We ran transition-state theory on r2SCAN+rVV10 on the reaction [C2H3O2]* + Zr(NMe2)4 → NMe2* + [C2H3O2]Zr(NMe2)3 (Zr(NMe2)4 = tetrakis(dimethylamido)zirconium) at a full inhibitor layer of acetic acid (bound by AcOH + OH* → C2H3O2* + H2O; 3.4 per nm²), less one molecule per cell, on a-SiO<sub>2</sub> with a surface OH coverage of 4.1 per nm² (at a gas pressure of 10 Pa, in a 1.45 nm² simulation cell) (remark: not checked against measurements; an unconfirmed saddle; one patch of a glass that a learned potential made; the slab has a lower form; with estimated vibrations) and found that its lg(A/s⁻¹) for the forward reaction of the adsorbed reactant, T = 250 °C is 13.1 and its log10 of the rate constant from the adsorbed state in s⁻¹ at 250 °C is 9.9.

When the reaction [C6H18NSi2]* + Ru(EtCp)2 → EtCp* + [C6H18NSi2]Ru(EtCp) (Ru(EtCp)2 = bis(ethylcyclopentadienyl)ruthenium) at a full inhibitor layer of hexamethyldisilazane (bound by SiMe3(NHSiMe3) → Si2C6H18N* + ½ H2; 1.7 per nm²) on bare TiN(100) (1.78 nm² cell, gas at 10 Pa) is calculated with transition-state theory on r2SCAN+rVV10 (remark: not checked against measurements; from a constrained structure, not a true saddle; its electronic state is in doubt; with estimated vibrations), the lg(A/s⁻¹) for the forward reaction of the adsorbed reactant, T = 250 °C is 13.5 and the log10 of the rate constant from the adsorbed state in s⁻¹ at 250 °C is -47.0.

We ran transition-state theory on r2SCAN+rVV10 on the reaction Hf(NMe2)4 → Hf(NMe2)3* + NMe2* (Hf(NMe2)4 = tetrakis(dimethylamido)hafnium) at a full inhibitor layer of 3-hexyne (bound by hexyne + H* → C6H11*; 2.8 per nm²), less one molecule per cell, on Cu2O(100) with 5.6 bridging OH per nm² (a model of copper's native oxide) (1.43 nm² cell, gas at 10 Pa) (remark: not checked against measurements; an unconfirmed saddle; with estimated vibrations) and found that its lg(A/s⁻¹) for the forward reaction of the adsorbed reactant, T = 250 °C is 8.6 and its log10 of the rate constant from the adsorbed state in s⁻¹ at 250 °C is 0.4.

We ran transition-state theory on r2SCAN+rVV10 on the reaction [C4H7O]* + MoO2Cl2 → Cl* + [C4H7O]MoO2Cl* at a full inhibitor layer of butanal (bound by butanal → C4H7O* + ½ H2; 4.0 per nm²) on pristine W(110) (at a gas pressure of 10 Pa, in a 1.48 nm² simulation cell) (remark: not checked against measurements; a higher saddle may lie on the way; with estimated vibrations) and found that its lg(A/s⁻¹) for the forward reaction of the adsorbed reactant, T = 400 °C is 13.2 and its log10 of the rate constant from the adsorbed state in s⁻¹ at 400 °C is 5.4.

We ran transition-state theory on r2SCAN+rVV10 on the reaction Hf(NMe2)4 → C8H23HfN4* + H* (by C-H scission; Hf(NMe2)4 = tetrakis(dimethylamido)hafnium) at a full inhibitor layer of aniline (bound by aniline → C6H6N* + ½ H2; 2.6 per nm²) on pristine Mo(110) (at a gas pressure of 10 Pa, in a 1.54 nm² simulation cell) (remark: not checked against measurements; with estimated vibrations) and found that its lg(A/s⁻¹) for the forward reaction of the adsorbed reactant, T = 250 °C is 9.1 and its log10 of the rate constant from the adsorbed state in s⁻¹ at 250 °C is -5.2.

We ran transition-state theory on r2SCAN+rVV10 on the reaction BuPO3H2 → O2P(OH)Bu* + H* (by O-H scission; BuPO3H2 = butylphosphonic acid) on amorphous RuO<sub>2</sub> film on Ru(0001) bearing 3.8 OH/nm² (model of the native oxide on Ru) (at a gas pressure of 10 Pa, in a 1.57 nm² simulation cell) (remark: this method missed its lab check on sticking probabilities; a lower path may exist; a lower, reacted state exists; a structure isn't fully relaxed; one patch of a glass that a learned potential made) and found that its lg(A/s⁻¹) for the forward reaction of the adsorbed reactant, T = 250 °C is 12.6 and its log10 of the rate constant from the adsorbed state in s⁻¹ at 250 °C is 10.4.

When the reaction Ru(tmm)(CO)3 → Ru(tmm)(CO)2* + CO (Ru(tmm)(CO)3 = tricarbonyl(trimethylenemethane)ruthenium) at a full inhibitor layer of methanesulfonic acid (bound by MeSO3H + NH2* → CH3SO3* + NH3; 3.4 per nm²), less one molecule per cell, on amorphous Si<sub>3</sub>N<sub>4</sub> with surface densities of 4.3 NH<sub>2</sub> and 4.3 NH per nm² (at a gas pressure of 10 Pa, in a 1.16 nm² simulation cell) is calculated with transition-state theory on r2SCAN+rVV10 (remark: not checked against measurements; an unconfirmed saddle; its edge-sharing tetrahedra may be unusually reactive; one patch of a glass that a learned potential made; the slab has a lower form; with estimated vibrations), the lg(A/s⁻¹) for the forward reaction of the adsorbed reactant, T = 250 °C is 13.5 and the log10 of the rate constant from the adsorbed state in s⁻¹ at 250 °C is -5.3.

We ran transition-state theory on r2SCAN+rVV10 on the reaction MoCp2H2 → MoH(C5H5)2* + H* (MoCp2H2 = bis(cyclopentadienyl)dihydridomolybdenum) on model native oxide of W: a-WO<sub>3</sub>, 4.1 OH nm⁻² (at a gas pressure of 10 Pa, in a 1.46 nm² simulation cell) (remark: this method missed its lab check on sticking probabilities; a higher saddle may lie on the way; an unconfirmed saddle; one patch of a glass that a learned potential made; with estimated vibrations) and found that its lg(A/s⁻¹) for the forward reaction of the adsorbed reactant, T = 250 °C is 12.3 and its log10 of the rate constant from the adsorbed state in s⁻¹ at 250 °C is -0.8.